Computed values

Q: What does r²SCAN give for ZrMg2 (C2/m, No. 12)?
A: The ρλ along the worst axis is 20.0 ×10⁻¹⁶ Ω m².

Task: estimate the r²SCAN result for GaAgLa (Pmma, No. 51).
Answer: ρλ along the worst axis 32.4 ×10⁻¹⁶ Ω m²